Computed values

- rhombohedral ordered Hg0.25Zn0.75Te (R3m, rhombohedral): PBEsol calculated minimum direct band gap 0.357 eV
- rhombohedral Bi3AsSe3Te3 (R3m, rhombohedral): r2SCAN+D3(BJ) calculated minimum direct band gap 0.645 eV